First-principles data

r²SCAN with a full core hole gives an O atom (neighbours Ga at 1.85 Å (which has 4 O), Ga at 1.87 Å (4 O), Zn at 2.00 Å (3 O), Zn at 2.43 Å (4 O); 3.48 Å from the defect) at an O vacancy (charge 0; the missing O was bonded to 2 Ga and 1 Zn; nearest metals Ga at 1.4 Å, Zn at 1.8 Å, Ga at 2.1 Å, Ga at 3.3 Å and Zn at 3.3 Å) in amorphous oxide of Ga and Zn in the atomic ratio 1:1 (remark: such values missed their lab check; a learned potential made the glass) a shift in the O K-edge absorption threshold with respect to the same atom without the defect of -0.47 eV and an O K-edge XAS spectral centroid relative to that of the same atom in the absence of the defect of 0.17 eV.
LAK with a full core hole on r²SCAN geometries predicts that an O atom (of a hydroxyl; neighbours Ga at 1.87 Å (which has 5 O), In at 2.19 Å (5 O); H at 0.978 Å; 0.98 Å from the defect) at interstitial H (charge +1; as a hydroxyl; nearest metals Ga at 2.4 Å, Ga at 2.5 Å, In at 2.7 Å, Ga at 2.8 Å and Ga at 3.0 Å) in amorphous oxide of In and Ga in the atomic ratio 1:5 (remark: such values missed their lab check; a learned potential made the glass) has a shift in the O K-edge absorption threshold with respect to the same atom without the defect of 2.32 eV and an O K-edge XAS spectral centroid relative to that of the same atom in the absence of the defect of 0.90 eV.
r²SCAN with half a core hole gives an O atom (of a hydroxyl; neighbours Zn at 1.98 Å (which has 4 O), In at 2.15 Å (5 O), In at 2.49 Å (6 O); H at 1.020 Å; 1.02 Å from the defect) at interstitial H (charge +1; as a hydroxyl; nearest metals Zn at 2.3 Å, Ga at 2.5 Å, In at 2.6 Å, Zn at 2.8 Å and In at 2.9 Å) in amorphous InGaZnO4 with a low mass density of 5.53 g cm⁻³ (remark: such values missed their lab check; a learned potential made the glass) a shift in the O K-edge absorption threshold with respect to the same atom without the defect of 1.93 eV and an O K-edge XAS spectral centroid relative to that of the same atom in the absence of the defect of 1.46 eV.
r²SCAN with a full core hole predicts that an O atom (of a hydroxyl; neighbours Zn at 1.88 Å (which has 4 O), Zn at 1.97 Å (5 O); H at 0.972 Å; 0.97 Å from the defect) at interstitial H (charge +1; as a hydroxyl; nearest metals Zn at 2.3 Å, Zn at 2.5 Å, Zn at 2.8 Å, Ga at 3.1 Å and Zn at 3.1 Å) in a-InGaZnO (In:Ga:Zn = 3:1:2) (remark: such values missed their lab check; a learned potential made the glass) has a shift in the O K-edge absorption threshold with respect to the same atom without the defect of 2.33 eV and an O K-edge XAS spectral centroid relative to that of the same atom in the absence of the defect of 1.11 eV.
r²SCAN with a full core hole gives an O atom (of a hydroxyl; neighbours In at 2.12 Å (which has 4 O), In at 2.32 Å (5 O), In at 2.60 Å (6 O); H at 0.973 Å; 0.97 Å from the defect) at interstitial H (charge +1; as a hydroxyl; nearest metals In at 2.5 Å, In at 2.7 Å, In at 2.8 Å, Zn at 2.9 Å and Zn at 3.1 Å) in a-InGaZnO (In:Ga:Zn = 2:1:3) (remark: such values missed their lab check; a learned potential made the glass) a shift in the O K-edge absorption threshold with respect to the same atom without the defect of 2.16 eV and an O K-edge XAS spectral centroid relative to that of the same atom in the absence of the defect of 0.88 eV.
r²SCAN with half a core hole gives an O atom (neighbours Ga at 1.81 Å (which has 4 O), In at 2.08 Å (5 O), In at 2.26 Å (5 O); 2.54 Å from the defect) at an O vacancy (charge 0; the missing O was bonded to 2 In and 1 Ga; nearest metals Ga at 1.5 Å, In at 1.8 Å, In at 2.3 Å, Ga at 3.4 Å and Ga at 3.4 Å) in amorphous In-Ga oxide (In:Ga = 1:2) (remark: such values missed their lab check; a learned potential made the glass) a shift in the O K-edge absorption threshold with respect to the same atom without the defect of -0.55 eV and an O K-edge XAS spectral centroid relative to that of the same atom in the absence of the defect of -0.35 eV.
r²SCAN with half a core hole gives an O atom (neighbours In at 2.11 Å (which has 5 O), In at 2.25 Å (6 O), In at 2.30 Å (5 O), In at 2.34 Å (6 O); 2.25 Å from the defect) at an O vacancy (charge +2; the missing O was bonded to 4 In; nearest metals In at 2.3 Å, In at 2.7 Å, In at 2.7 Å, In at 2.8 Å and In at 3.4 Å) in amorphous In-Zn oxide (In:Zn = 5:1) (remark: such values missed their lab check; a learned potential made the glass) a shift in the O K-edge absorption threshold with respect to the same atom without the defect of 0.21 eV and an O K-edge XAS spectral centroid relative to that of the same atom in the absence of the defect of -0.44 eV.
r²SCAN with a full core hole predicts that an O atom (of a hydroxyl; neighbours In at 2.17 Å (which has 5 O), In at 2.33 Å (6 O), In at 2.34 Å (5 O); H at 0.970 Å; 0.97 Å from the defect) at interstitial H (charge +1; as a hydroxyl; nearest metals In at 2.5 Å, In at 2.5 Å, In at 2.6 Å, In at 2.7 Å and In at 3.5 Å) in amorphous oxide of In and Zn in the atomic ratio 1:2 (remark: such values missed their lab check; a learned potential made the glass; includes a lasting rearrangement of the glass) has a shift in the O K-edge absorption threshold with respect to the same atom without the defect of 2.20 eV and an O K-edge XAS spectral centroid relative to that of the same atom in the absence of the defect of 0.76 eV.